Simulation summary

PBEsol ΔSCF on r2SCAN+rVV10 geometries gives a surface Mo atom (bonded to 10 Mo, and to W and Cl of the adsorbate; level with the adsorbate-free surface's top heavy atom; one of 3 alike) beside the adsorbed product of the step WCl4* → WCl3* + Cl* (earlier: WCl5 dissociates at its bond to Cl) on bare Mo(110) (coverage 0.89 per nm²) (remark: its lab check passed, but had no case like this; the product may have lower forms) a core-level Mo 3d5/2 binding energy (from the Fermi level, calibrated to one measured line) of 227.64 eV and a core-level Mo 3d5/2 binding-energy shift (relative to the substrate's own line) of -0.26 eV.